Simulation summary

1. trigonal Rb2PtAs2S6 (space group P-3): DFT (r2SCAN) r2SCAN gap without the coupling 0.98 eV
2. Cs2KYCl6 (space group P21/c): DFT (r2SCAN) r2SCAN gap without the coupling 5.84 eV
3. monoclinic LaBiSe3 (space group P21/m): DFT (r2SCAN) r2SCAN gap without the coupling 1.24 eV
4. monoclinic C3H8N4O2S (space group P21/c): DFT (r2SCAN) r2SCAN gap without the coupling 3.59 eV